First-principles data

With harmonic transition-state theory on r2SCAN+rVV10//rev-vdW-DF2, we obtain for the Mo3Si(110) surface reaction Si3H8* → SiH3SiH2SiH2* + H* (Si-terminated slab, 8.9 at./nm² of preadsorbed Si) (cell cross-section 1.35 nm^2) (remark: the same calculation in rev-vdW-DF2 missed its lab check on clean surfaces' barriers) a log10 k_fwd (s⁻¹) at 200 °C of 7.6, a log10 k_fwd (s⁻¹) at 300 °C of 8.1, a log10 k_fwd (s⁻¹) at 400 °C of 8.6, a log10 of the site-normalized backward rate constant in s⁻¹ at unit coverages, 300 °C of 0.3 and a log10 of the probability of reaction per surface impingement from the gas at 300 °C of -3.7.
Calculations on the decomposition of *Ir(CH2CHCH2)(CO)3 to *Ir(CO)3 and *CH2CHCH2 on NH-modified Ir(111) (NH coverage 5.6 nm⁻²) (cell cross-section 1.61 nm^2) with harmonic transition-state theory on r2SCAN+rVV10//rev-vdW-DF2 (remark: the same calculation in rev-vdW-DF2 missed its lab check on clean surfaces' barriers; a bond is so stretched that an adsorbate may be little more than its pieces; a ligand is bound by another atom than usual; the layer rearranges into a higher form than its reference, and a lower one may exist; an adsorbed state may be short-lived; the layer has a lower arrangement that the search missed; the barrier may be far too high, as the path may not begin at the reactant's lowest pose; the search may have missed a lower arrangement of the layer; the barrier may be far too high, as the top wasn't joined to the reactant; no saddle, as the path falls straight to the products; may be too fast, as any rise to the separated fragments isn't counted) yield a log10 k_fwd (s⁻¹) at 200 °C of 2.6, a log10 k_fwd (s⁻¹) at 300 °C of 4.4 and a log10 k_fwd (s⁻¹) at 400 °C of 5.6.